DFT results

GaAl2As2Sb [Imm2, no. 44], +3.6% (010) biaxial strain, out-of-plane dimension fixed
functional: PBEsol+D3(BJ)
strain-induced change in total energy: 30.53 meV per atom
average in-plane stress (tensile positive): 5.094 GPa

SrBiBS4 [C2/m, no. 12], +2.4% (100) biaxial strain, out-of-plane dimension fixed
functional: MACE-MPA-0 (machine-learned potential)
strain-induced change in total energy: 5.612 meV per atom
average in-plane stress (tensile positive): 1.451 GPa

CdZn3Se2Te2 [Cm, no. 8], under biaxial strain of +2.4% in the (001) plane
functional: DFT-r2SCAN
strain-induced change in total energy: 7.311 meV per atom
average in-plane stress (tensile positive): 1.759 GPa

cubic perovskite CsYbCl3 [Pm-3m, no. 221], +0.8% strain applied along the [110] axis
functional: SG4
remark: 4f levels left out
strain-induced change in total energy: 0.181 meV per atom
uniaxial stress σ (positive in tension): 0.278 GPa

CsK2TlCl4 [P2/m, no. 10], under biaxial strain of +0.8% in the (001) plane
functional: DFT-r2SCAN
strain-induced change in total energy: 0.276 meV per atom
average in-plane stress (tensile positive): 0.159 GPa

LaYTl2S4 [P2/m, no. 10], under biaxial strain of +1.6% in the (001) plane
functional: DFT-PBEsol
strain-induced change in total energy: 3.483 meV per atom
average in-plane stress (tensile positive): 1.295 GPa

Ti2GaGe3 [Amm2, no. 38], under biaxial strain of +1.6% in the (001) plane
functional: HSEsol
strain-induced change in total energy: 7.694 meV per atom
average in-plane stress (tensile positive): 4.875 GPa

Cu2ZnSiS4 [Pc], -1% uniaxial strain along [100]
functional: DFT-PBEsol
strain-induced change in total energy: 0.837 meV per atom
uniaxial stress σ (positive in tension): -1.526 GPa

cristobalite-type AlPO4 [I-4], -3% biaxial strain in the (001) plane
functional: MS-PBEl
strain-induced change in total energy: 4.365 meV per atom
average in-plane stress (tensile positive): -1.119 GPa

Cs3TeO4F [P-43m, no. 215], under biaxial strain of +3% in the (111) plane
functional: DFT-r2SCAN
strain-induced change in total energy: 5.618 meV per atom
average in-plane stress (tensile positive): 1.076 GPa

ZnO [P63mc, no. 186], under biaxial strain of -0.5% in the (11-20) plane
functional: r2SCAN+D4
strain-induced change in total energy: 0.338 meV per atom
average in-plane stress (tensile positive): -0.924 GPa

Sr2RuH6 [Fm-3m, no. 225], under biaxial strain of +1% in the (001) plane
functional: DFT-r2SCAN
strain-induced change in total energy: 0.921 meV per atom
average in-plane stress (tensile positive): 1.193 GPa

CuBC4N4 [P-43m, no. 215], under biaxial strain of +2.4% in the (111) plane
functional: r2SCAN+D3(BJ)
strain-induced change in total energy: 3.151 meV per atom
average in-plane stress (tensile positive): 1.502 GPa

chalcopyrite CuAlSe2, +2% (100) biaxial strain, out-of-plane dimension fixed
functional: SevenNet-0 (machine-learned potential)
strain-induced change in total energy: 7.365 meV per atom
average in-plane stress (tensile positive): 2.547 GPa

InGa3PSb3 [P3m1], +2% uniaxial strain along [0001], other dimensions held
functional: r2SCAN+rVV10
strain-induced change in total energy: 4.366 meV per atom
uniaxial stress σ (positive in tension): 2.471 GPa

InGaP2 [P3m1], -1.5% uniaxial strain along [1-100]
functional: DFT-PBEsol
strain-induced change in total energy: 1.805 meV per atom
uniaxial stress σ (positive in tension): -1.579 GPa

Au5Ag [Cmmm, no. 65], +0.5% strain applied along the [010] axis
functional: PET-OMAD-S (machine-learned potential)
strain-induced change in total energy: 0.069 meV per atom
uniaxial stress σ (positive in tension): 0.257 GPa

delafossite ScCuO2 [R-3m], -2.4% uniaxial strain along [0001]
functional: rigid-ion Morse (force field)
strain-induced change in total energy: 11.31 meV per atom
uniaxial stress σ (positive in tension): -11.92 GPa

D1a WNi4, +2.4% strain applied along the [110] axis
functional: MEAM (force field)
strain-induced change in total energy: 3.297 meV per atom
uniaxial stress σ (positive in tension): 3.328 GPa

NaLi2AgI4 [I-42m, no. 121], -3% strain applied along the [110] axis
functional: MACE-MPA-0 (machine-learned potential)
strain-induced change in total energy: 0.893 meV per atom
uniaxial stress σ (positive in tension): -0.270 GPa

ordered GaP0.6Sb0.4 [R3m, no. 160], uniaxially strained by +1.6% along [11-20], zero transverse strain
functional: DFT-r2SCAN
strain-induced change in total energy: 2.336 meV per atom
uniaxial stress σ (positive in tension): 1.971 GPa

ZrRuFeSn [F-43m, no. 216], uniaxially strained by +2.4% along [110], zero transverse strain
functional: MACE-MPA-0 (machine-learned potential)
strain-induced change in total energy: 8.194 meV per atom
uniaxial stress σ (positive in tension): 6.500 GPa

CuAlTe2 [I-42d], -2.4% biaxial strain in the (001) plane, other dimensions held
functional: DFT-r2SCAN
strain-induced change in total energy: 12.95 meV per atom
average in-plane stress (tensile positive): -3.331 GPa

Ti4TaCo3 [P4/mmm, no. 123], uniaxially strained by +1.6% along [110], zero transverse strain
functional: PET-OMat-S (machine-learned potential)
strain-induced change in total energy: 2.476 meV per atom
uniaxial stress σ (positive in tension): 3.417 GPa

cubic double perovskite Ba2ZnWO6, under biaxial strain of +3.6% in the (110) plane
functional: BLYP
strain-induced change in total energy: 23.39 meV per atom
average in-plane stress (tensile positive): 6.735 GPa

chalcopyrite AgGaS2 [I-42d, no. 122], under biaxial strain of +1.5% in the (110) plane
functional: DFT-PBEsol
strain-induced change in total energy: 3.337 meV per atom
average in-plane stress (tensile positive): 1.690 GPa

zinc-blende CdS [F-43m], -1% uniaxial strain along [001]
functional: DFT-PBEsol
strain-induced change in total energy: 0.237 meV per atom
uniaxial stress σ (positive in tension): -0.289 GPa

ordered Cd0.75Zn0.25O [P-43m, no. 215], +1% (110) biaxial strain, out-of-plane dimension fixed
functional: DFT-PBEsol
strain-induced change in total energy: 2.253 meV per atom
average in-plane stress (tensile positive): 2.382 GPa

hexagonal ZnTiO3, uniaxially strained by +2.25% along [0001], zero transverse strain
functional: DFT-r2SCAN
strain-induced change in total energy: 4.292 meV per atom
uniaxial stress σ (positive in tension): 5.855 GPa

Nb6C2ON3 [Cm, no. 8], +2.4% (001) biaxial strain, out-of-plane dimension fixed
functional: SevenNet-l3i5 (machine-learned potential)
strain-induced change in total energy: 26.51 meV per atom
average in-plane stress (tensile positive): 14.11 GPa

K4SeSO6 [P3m1, no. 156], under biaxial strain of -3% in the (0001) plane
functional: DFT (LDA)
strain-induced change in total energy: 7.440 meV per atom
average in-plane stress (tensile positive): -2.370 GPa

Lu2Si2O7 [C2/m], +3% biaxial strain in the (100) plane, other dimensions held
functional: PBEsol+D3(BJ)
strain-induced change in total energy: 20.96 meV per atom
average in-plane stress (tensile positive): 8.641 GPa